Computed values

r²SCAN+rVV10 run on Tl₆Cd₂Br₃Cl₇ (100) [Pm] finished: surface formation energy = 0.27 J m⁻²
r2SCAN run on Mg3ZnSc8Se16 [P-4m2] finished: K0 = 64 GPa